First-principles data

The ledge along [0001] on the (10-10)-oriented surface of ruthenium (Ru) [#194] (1 ML high, unreconstructed) was studied in LDA on rescaled PBEsol geometries (remark: the same calculation in r2SCAN+rVV10 missed its lab check), where its step energy anisotropy β(this step)/β(step ∥ [-12-10]) equals 2.62 and its formation energy per unit step length extrapolated to the non-interacting step limit from terrace widths between 4.0 and 14.8 Å equals 268.0 meV/Å. The open step along [11-2] on the (111) surface of Cu [Fm-3m] (unreconstructed, one layer high) was studied in r2SCAN+rVV10 on rescaled PBEsol geometries (remark: this method missed its lab check), where its step energy per unit length relative to that of the close-packed B step (triangular microfacet), as a ratio equals 1.17 and its formation energy per unit step length extrapolated to the non-interacting step limit from terrace widths between 5.0 and 12.6 Å equals 143.6 meV/Å. Within RPBE on rescaled PBEsol geometries, the ledge along [1-10] on the (110)-oriented surface of molybdenum (Mo) [#229] (1 ML high, unreconstructed) (remark: the same calculation in r2SCAN+rVV10 missed its lab check) is found to have a step energy anisotropy β(this step)/β(step ∥ [1-11]) of 1.09 and a formation energy per unit step length extrapolated to the non-interacting step limit from terrace widths between 4.7 and 14.1 Å of 157.2 meV/Å.